Calculated properties

α-cristobalite SiO2(101) with 2.4 OSiMe3 and 2.4 OH per nm², surface O atom (bonded to H and Si, and to Si of the adsorbate; 3.2 Å below the adsorbate-free surface's top heavy atom) beside intact adsorbed SiF2, coverage 0.61 per nm² by r²SCAN+rVV10 (remark: one of several forms of this termination; at best metastable, as a reacted form is lower) → bond length d(O-H) 0.97 Å, bond length d(O-Si) 1.68 Å, O–Si(ads) bond length 2.10 Å
amorphous InGaZnO4 surface at a coverage of 6.9 OH per nm², surface O atom (bonded to H and Ga, and to W of the adsorbate; donating an H bond to O; 1.4 Å below the adsorbate-free surface's top heavy atom) beside the adsorbed product of the step O-W(NtBu)2(NMe2)* + H2O → O-W(NtBu)2(OH)* + HNMe2 (earlier: W(NtBu)2(NMe2)2 binds at O-H and loses NMe2 as HNMe2), surface coverage 0.86 nm⁻² by r²SCAN+rVV10 (remark: one small patch, and a learned potential made the glass; the surface is metastable, as it has a lower form; the product may have lower forms) → bond length d(O-H) 0.97 Å, bond length d(O-Ga) 2.01 Å, O–W(ads) bond length 2.12 Å, H···O hydrogen-bond length (as donor) 2.22 Å
Si0.5Ge0.5(100), with OH on each dimer's Si and H on its Ge, on alternate sides of the row, surface O atom (bonded to H, and to Al of the adsorbate; accepting an H bond from O; 0.6 Å above the adsorbate-free surface's top heavy atom) beside reacted AlMe3 (split into C2H7AlO (with OH from the slab, with no bond to the surface) and CH3 (on Si)), coverage 0.82 per nm² by r²SCAN+rVV10 (remark: one random arrangement of the alloy; other products may be lower) → bond length d(O-H) 0.96 Å, O–Al(ads) bond length 1.74 Å, H···A hydrogen-bond length (accepted from O) 1.62 Å
hydroxylated α-Al2O3(0001), with 15.3 bridging OH per nm², surface O atom (bonded to H and 2 Al, and to Al of the adsorbate; donating 2 H bonds to O; 0.1 Å above the adsorbate-free surface's top heavy atom) beside intact adsorbed AlH3(NMe3), coverage 0.73 per nm² by r²SCAN+rVV10 → bond length d(O-H) 0.98 Å, smallest bonded O–Al distance 1.89 Å, distance from O to its farthest bonded Al neighbor 2.10 Å, O–Al(ads) bond length 1.99 Å, d_min(H···O) as H-bond donor 2.01 Å
hydroxylated (111)-oriented slab of bixbyite In2O3 with 3.4 bridged OH groups per nm², surface O atom (bonded to H and In, and to Ga of the adsorbate; 0.8 Å above the adsorbate-free surface's top heavy atom) beside the adsorbed product of the step O-GaMe2* + H2O → O-GaMe(OH)* + CH4 (earlier: GaMe3 binds at O-H and loses Me as CH4), surface coverage 0.56 nm⁻² by r²SCAN+rVV10 (remark: the product may have lower forms) → bond length d(O-H) 0.97 Å, bond length d(O-In) 2.20 Å, O–Ga(ads) bond length 1.93 Å
(0001) face of wurtzite-structure ZnO after hydroxylation, carrying 5.6 OH bridges per nm², O atom (in HO2; bonded to H and O, and to Zn of the surface; accepting an H bond from O, donating an H bond to O) of reacted H2O2 (split into HO2 (on Zn) and H (on O)), surface coverage 0.92 nm⁻² by r²SCAN+rVV10 (remark: the slab has an unscreened polarization field; other products may be lower) → bond length d(O-H) 1.06 Å, length of the O–O bond 1.48 Å, interatomic distance of the O-Zn bond (adsorbate to substrate) 2.09 Å, H···A hydrogen-bond length (accepted from O) 2.18 Å, H···O hydrogen-bond length (as donor) 1.43 Å, vertical offset Δz from the highest non-H atom of the pre-adsorption surface 0.6 Å
clean c-TaN(100) with a distorted structure, O atom (bonded to H, and to Ta of the surface) of intact adsorbed OH, surface coverage 0.65 nm⁻² by r²SCAN+rVV10 (remark: the thin slab distorts; the surface is metastable, as it has a lower form) → bond length d(O-H) 0.96 Å, interatomic distance of the O-Ta bond (adsorbate to substrate) 1.94 Å, vertical offset Δz from the highest non-H atom of the pre-adsorption surface 1.5 Å
Ti(0001) (clean surface), O atom (in OH; bonded to H, and to 3 Ti of the surface) of the adsorbed product of the step H2O → OH* + H* (H2O dissociates at a bond to H), surface coverage 0.84 nm⁻² by r²SCAN+rVV10 (remark: the product may have lower forms) → bond length d(O-H) 0.96 Å, shortest O–Ti_surf bond distance 2.09 Å, O-Ti bond length to surface (max) 2.10 Å, vertical offset Δz from the highest non-H atom of the pre-adsorption surface 1.3 Å
2H-WSe2, (H(i) + O(Se)) complex, 2H polytype, lattice parameters from experiment, C3v defect in the 0 charge state by PBEsol → bond length r(O–H) at the defect centre (72-site cell, one-point Brillouin-zone sampling) 1.009 Å
hydroxylated monoclinic HfO2 (001) facet with 7.6 μ-OH groups per nm², surface O atom (bonded to H and 2 Hf, and to Al of the adsorbate; 0.1 Å above the adsorbate-free surface's top heavy atom) beside the adsorbed product of the step O-H* + AlCl3 → O-AlCl2* + HCl, surface coverage 0.95 nm⁻² by r²SCAN+rVV10 (remark: the product may have lower forms) → bond length d(O-H) 0.96 Å, smallest bonded O–Hf distance 2.18 Å, distance from O to its farthest bonded Hf neighbor 2.32 Å, O–Al(ads) bond length 1.94 Å
clean monoclinic ZrO2(-111) surface, O atom (bonded to H and C, and to Zr of the surface; donating an H bond to O) of intact adsorbed EtCOOH, surface coverage 0.75 nm⁻² by r²SCAN+rVV10 (remark: at best metastable, as a reacted form is lower; a bond of the surface opens) → bond length d(O-H) 0.99 Å, bond length d(O-C) 1.50 Å, interatomic distance of the O-Zr bond (adsorbate to substrate) 2.24 Å, H···O hydrogen-bond length (as donor) 1.88 Å, vertical offset Δz from the highest non-H atom of the pre-adsorption surface 0.7 Å